Ga4AlP2As3 [No. 44], biaxially strained by +2.4% in the (010) plane by r2SCAN+rVV10 => photon energy at which the absorption coefficient reaches 10 μm⁻¹ 2.360 eV, optical reflectivity at a wavelength of 589 nm 34.49 %, refractive index at a wavelength of 589 nm 3.830, optical constant k at λ = 589 nm 0.240, refractive index at a wavelength of 193 nm 1.347, optical constant k at λ = 193 nm 2.749
W3VS8 [P-6m2] by BEEF-vdW (remark: doubtful: it includes the strain energy of another functional's geometry) => E_form -0.85 eV/atom
NaNCO [No. 8], cell parameters taken from AgNCO by r2SCAN+rVV10 => mean NN distance 1.496 Å, mean first-shell distance at the Na site 2.435 Å
HfTaFe4 [No. 164] by DFT (LDA) => net magnetization 0.80 Bohr magnetons per atom